Calculated properties

With HSE06, we obtain for Y on Al's site next to Y on Al's site in α-Al2O3 (R-3c) (charge +2, spin 1, about C1 symmetry, nucleus: Al with 6 O at 1.83 to 1.98 Å, 1.87 Å from the atom with the most spin) a ²⁷Al quadrupolar coupling constant of -2.18 MHz, a η of 0.09, a site spin magnetisation (Voronoi-cell integration) of -0.007 electrons, a local s-channel spin population (PAW-sphere projection) of -0.002 electrons, a site-projected net spin of p character (PAW sphere) of -0.004 electrons and a d contribution to the site's PAW-sphere spin magnetisation of -0.001 electrons.
With DD-PBE0 on HSE06 geometries, we obtain for a $\mathrm{Mg_{Al}}$-$\mathrm{Y_{Al}}$ pair in aluminium nitride (AlN) (charge +1, spin 1, about C1 symmetry, nucleus: Al with 4 N at 1.85 to 1.91 Å, 1.91 Å from the atom with the most spin) a ²⁷Al quadrupolar coupling constant of 6.97 MHz and a site spin magnetisation (Voronoi-cell integration) of -0.003 electrons.